Computed values

When gaseous Si(vinyl)4 (name: tetravinylsilane) is calculated with binary-encounter-Bethe (BEB) theory on G0W0 levels//ωB97X-D3(BJ) (remark: not checked against measurements), the electron kinetic energy at the ionisation cross-section peak (E_peak) is 69 eV.
We ran binary-encounter-Bethe (BEB) theory on G0W0 levels//ωB97X-D3(BJ) on gaseous SiPhF3 (name: trifluoro(phenyl)silane) (remark: not checked against measurements) and found that its electron kinetic energy at the ionisation cross-section peak (E_peak) is 85 eV.
When gaseous Te(OH)(OEt) (name: ethoxo(hydroxo)tellurium) is calculated with binary-encounter-Bethe (BEB) theory on G0W0 levels//ωB97X-D3(BJ) (remark: not checked against measurements), the electron kinetic energy at the ionisation cross-section peak (E_peak) is 73 eV.
When gaseous Al(OEt) (name: ethoxoaluminium) is calculated with binary-encounter-Bethe (BEB) theory on G0W0 levels//ωB97X-D3(BJ) (remark: not checked against measurements), the electron kinetic energy at the ionisation cross-section peak (E_peak) is 68 eV.
When gaseous Ge(O)Me2 (name: dimethyloxogermanium) is calculated with binary-encounter-Bethe (BEB) theory on G0W0 levels//ωB97X-D3(BJ) (remark: not checked against measurements), the electron kinetic energy at the ionisation cross-section peak (E_peak) is 74 eV.
When gaseous AlH(NMe2) (name: (dimethylamido)hydridoaluminium) is calculated with binary-encounter-Bethe (BEB) theory on G0W0 levels//ωB97X-D3(BJ) (remark: not checked against measurements), the electron kinetic energy at the ionisation cross-section peak (E_peak) is 66 eV.
When gaseous GeEt3 (name: triethylgermanium) is calculated with binary-encounter-Bethe (BEB) theory on G0W0 levels//ωB97X-D3(BJ) (remark: not checked against measurements), the electron kinetic energy at the ionisation cross-section peak (E_peak) is 68 eV.
We ran binary-encounter-Bethe (BEB) theory on G0W0 levels//ωB97X-D3(BJ) on gaseous NCl2 (name: nitrogen dichloride) (remark: not checked against measurements) and found that its electron kinetic energy at the ionisation cross-section peak (E_peak) is 74 eV.
When gaseous SiCl3(dmae) (name: trichloro(2-dimethylaminoethoxy)silane) is calculated with binary-encounter-Bethe (BEB) theory on G0W0 levels//ωB97X-D3(BJ) (remark: not checked against measurements), the electron kinetic energy at the ionisation cross-section peak (E_peak) is 74 eV.
We ran binary-encounter-Bethe (BEB) theory on G0W0 levels//ωB97X-D3(BJ) on gaseous Mg(OEt) (name: ethoxomagnesium) (remark: not checked against measurements) and found that its electron kinetic energy at the ionisation cross-section peak (E_peak) is 66 eV.
When gaseous GeH2Br (name: bromogermyl radical) is calculated with binary-encounter-Bethe (BEB) theory on G0W0 levels//ωB97X-D3(BJ) (remark: not checked against measurements), the electron kinetic energy at the ionisation cross-section peak (E_peak) is 56 eV.
We ran binary-encounter-Bethe (BEB) theory on G0W0 levels//ωB97X-D3(BJ) on gaseous InCl2(OSiMe3) (name: dichloro(trimethylsiloxo)indium) (remark: not checked against measurements) and found that its electron kinetic energy at the ionisation cross-section peak (E_peak) is 74 eV.
We ran binary-encounter-Bethe (BEB) theory on G0W0 levels//ωB97X-D3(BJ) on gaseous AsHCl2 (name: dichloroarsine) (remark: not checked against measurements) and found that its electron kinetic energy at the ionisation cross-section peak (E_peak) is 64 eV.
We ran binary-encounter-Bethe (BEB) theory on G0W0 levels//ωB97X-D3(BJ) on gaseous GaMe2(acac) (name: (acetylacetonato)dimethylgallium) (remark: not checked against measurements) and found that its electron kinetic energy at the ionisation cross-section peak (E_peak) is 78 eV.
We ran binary-encounter-Bethe (BEB) theory on G0W0 levels//ωB97X-D3(BJ) on gaseous Al(MeCp)Me2 (name: dimethyl(methylcyclopentadienyl)aluminium) (remark: not checked against measurements) and found that its electron kinetic energy at the ionisation cross-section peak (E_peak) is 68 eV.
When gaseous BMe2(dmae) (name: (2-dimethylaminoethoxy)dimethylborane) is calculated with binary-encounter-Bethe (BEB) theory on G0W0 levels//ωB97X-D3(BJ) (remark: not checked against measurements), the electron kinetic energy at the ionisation cross-section peak (E_peak) is 76 eV.
We ran binary-encounter-Bethe (BEB) theory on G0W0 levels//ωB97X-D3(BJ) on gaseous SiMe2(OiPr) (name: isopropoxodimethylsilicon) (remark: not checked against measurements) and found that its electron kinetic energy at the ionisation cross-section peak (E_peak) is 72 eV.
We ran binary-encounter-Bethe (BEB) theory on G0W0 levels//ωB97X-D3(BJ) on gaseous TeS2 (name: tellurium disulfide) (remark: not checked against measurements) and found that its electron kinetic energy at the ionisation cross-section peak (E_peak) is 55 eV.
When gaseous NHBr2 (name: dibromoamine) is calculated with binary-encounter-Bethe (BEB) theory on G0W0 levels//ωB97X-D3(BJ) (remark: not checked against measurements), the electron kinetic energy at the ionisation cross-section peak (E_peak) is 66 eV.
We ran binary-encounter-Bethe (BEB) theory on G0W0 levels//ωB97X-D3(BJ) on gaseous CF3CH=CHCF3 (name: (E)-1,1,1,4,4,4-hexafluoro-2-butene) (remark: not checked against measurements) and found that its electron kinetic energy at the ionisation cross-section peak (E_peak) is 110 eV.
When gaseous BMe3(AsH3) (name: (arsine)trimethylboron) is calculated with binary-encounter-Bethe (BEB) theory on G0W0 levels//ωB97X-D3(BJ) (remark: not checked against measurements), the electron kinetic energy at the ionisation cross-section peak (E_peak) is 66 eV.
We ran binary-encounter-Bethe (BEB) theory on G0W0 levels//ωB97X-D3(BJ) on gaseous SiFBr2 (name: dibromofluorosilyl radical) (remark: not checked against measurements) and found that its electron kinetic energy at the ionisation cross-section peak (E_peak) is 68 eV.
When gaseous PH2(NCO) (name: (isocyanato)phosphine) is calculated with binary-encounter-Bethe (BEB) theory on G0W0 levels//ωB97X-D3(BJ) (remark: not checked against measurements), the electron kinetic energy at the ionisation cross-section peak (E_peak) is 78 eV.
When gaseous AlH2(NCO) (name: dihydrido(isocyanato)aluminium) is calculated with binary-encounter-Bethe (BEB) theory on G0W0 levels//ωB97X-D3(BJ) (remark: not checked against measurements), the electron kinetic energy at the ionisation cross-section peak (E_peak) is 77 eV.
When gaseous GeCl2I (name: dichloroiodogermyl radical) is calculated with binary-encounter-Bethe (BEB) theory on G0W0 levels//ωB97X-D3(BJ) (remark: not checked against measurements), the electron kinetic energy at the ionisation cross-section peak (E_peak) is 60 eV.
When gaseous InMe2(SiCl3) (name: dimethyl(trichlorosilyl)indium) is calculated with binary-encounter-Bethe (BEB) theory on G0W0 levels//ωB97X-D3(BJ) (remark: not checked against measurements), the electron kinetic energy at the ionisation cross-section peak (E_peak) is 69 eV.
We ran binary-encounter-Bethe (BEB) theory on G0W0 levels//ωB97X-D3(BJ) on gaseous HCOOMe (name: methyl formate) (remark: not checked against measurements) and found that its electron kinetic energy at the ionisation cross-section peak (E_peak) is 89 eV.
When gaseous GeI2 (name: diiodogermylene) is calculated with binary-encounter-Bethe (BEB) theory on G0W0 levels//ωB97X-D3(BJ) (remark: not checked against measurements), the electron kinetic energy at the ionisation cross-section peak (E_peak) is 50 eV.
We ran binary-encounter-Bethe (BEB) theory on G0W0 levels//ωB97X-D3(BJ) on gaseous SiOBr (name: bromooxosilicon) (remark: not checked against measurements) and found that its electron kinetic energy at the ionisation cross-section peak (E_peak) is 70 eV.
We ran binary-encounter-Bethe (BEB) theory on G0W0 levels//ωB97X-D3(BJ) on gaseous SiEt (name: ethylsilicon) (remark: not checked against measurements) and found that its electron kinetic energy at the ionisation cross-section peak (E_peak) is 60 eV.
We ran binary-encounter-Bethe (BEB) theory on G0W0 levels//ωB97X-D3(BJ) on gaseous GeO2 (name: germanium dioxide) (remark: not checked against measurements) and found that its electron kinetic energy at the ionisation cross-section peak (E_peak) is 84 eV.
We ran binary-encounter-Bethe (BEB) theory on G0W0 levels//ωB97X-D3(BJ) on gaseous InCl3 (name: indium trichloride) (remark: not checked against measurements) and found that its electron kinetic energy at the ionisation cross-section peak (E_peak) is 72 eV.